When AlO(OH) (boehmite, Cmcm) is measured, the formation enthalpy is -987.4 kJ/mol (298 K). delta-AlO(OH) [Pmn2₁] was studied in r2SCAN+D4, where its formation enthalpy equals -2.52 eV atom⁻¹.
BaIn2Te4 [I-42d] was studied in r2SCAN, where its formation enthalpy equals -0.89 eV atom⁻¹.
Within r2SCAN, MoReB [Ima2] is found to have a formation enthalpy of -0.31 eV atom⁻¹.
ZrSiS [P4/nmm] was studied in r2SCAN+rVV10, where its formation enthalpy equals -1.40 eV atom⁻¹.
Within r2SCAN+rVV10, FrCsPdBr₄ [Aea2] is found to have a formation enthalpy of -1.37 eV atom⁻¹.
Cs₃Fe₄O₈ [P4̄] was studied in r2SCAN+U, where its formation enthalpy equals -1.66 eV atom⁻¹.
Within r2SCAN, Ca₂MnSb₂ [P4₂/mcm] is found to have a formation enthalpy of -0.95 eV atom⁻¹.
KIr₂In₉ [P6/mmm] was studied in r2SCAN, where its formation enthalpy equals -0.31 eV atom⁻¹.
Within PBEsol, Fe2Al2Si [I4/mmm] is found to have a formation enthalpy of -0.44 eV atom⁻¹.
HfSiS [P4/nmm] (nonmagnetic calculation) was studied in r2SCAN, where its formation enthalpy equals -1.26 eV atom⁻¹.
LuAlF6 [R-3] was studied in r2SCAN, where its formation enthalpy equals -4.10 eV atom⁻¹.
Within r2SCAN, K₂LaIrO₆ [Fm3̄m] is found to have a formation enthalpy of -1.83 eV atom⁻¹.
Within r2SCAN, LaLuIr₄P₄ [P4/mmm] is found to have a formation enthalpy of -0.95 eV atom⁻¹.
NiBe₇C₂ [I4/mmm] (nonmagnetic calculation) was studied in r2SCAN, where its formation enthalpy equals -0.10 eV atom⁻¹.
Within r2SCAN+U, Co₃O(PO₄)₂(OH) [P1] is found to have a formation enthalpy of -1.71 eV atom⁻¹.
Within r2SCAN, Ca2Au2In [P4/mbm] is found to have a formation enthalpy of -0.77 eV atom⁻¹.
Within r2SCAN+rVV10, KFe2P2 [I4/mmm] is found to have a formation enthalpy of -0.47 eV atom⁻¹.
Within r2SCAN, MnFeGaSe4 [I-4] is found to have a formation enthalpy of -0.64 eV atom⁻¹.
Within r2SCAN+rVV10, ZnIn2S4 [R3m] is found to have a formation enthalpy of -0.76 eV atom⁻¹.
Within r2SCAN+rVV10, TlAs [P2₁/c] is found to have a formation enthalpy of 0.00 eV atom⁻¹.
Within r2SCAN, Ag₂CuF₄ [Cmce] is found to have a formation enthalpy of -1.43 eV atom⁻¹.
La₂NiRuO₆ [P2₁/c] was studied in r2SCAN+U, where its formation enthalpy equals -2.60 eV atom⁻¹.
Within r2SCAN+U, LiFeF4 [P-421m] is found to have a formation enthalpy of -2.82 eV atom⁻¹.
Within r2SCAN, Re3Co [P63/mmc] is found to have a formation enthalpy of -0.01 eV atom⁻¹.
Cd₃Te₂Cl₂ [I2₁3] was studied in r2SCAN+D4, where its formation enthalpy equals -0.84 eV atom⁻¹.
Within r2SCAN, Cu₃MgScS₄ [P4̄3m] is found to have a formation enthalpy of -0.99 eV atom⁻¹.
Within r2SCAN, Lu₃Ni₂AgAl₃ [P6̄2m] (nonmagnetic calculation) is found to have a formation enthalpy of -0.51 eV atom⁻¹.
Within PBE, LiAgAl2S4 [I-4] is found to have a formation enthalpy of -1.03 eV atom⁻¹.
Within r2SCAN+rVV10, RbNa5As2 [R-3m] is found to have a formation enthalpy of -0.51 eV atom⁻¹.
Co₅Pd₁₃Sn₂ [P4/mmm] was studied in PBE, where its formation enthalpy equals -0.14 eV atom⁻¹.
In the lab, Te2Br (phase not stated) shows a formation enthalpy of -48.2 kJ/mol (298 K, e.m.f. of galvanic cells). Te2Br [I4/mmm] was studied in rev-vdW-DF2, where its formation enthalpy equals 0.02 eV atom⁻¹.
Be₂PCl [Pna2₁] was studied in r2SCAN+rVV10, where its formation enthalpy equals -0.69 eV atom⁻¹.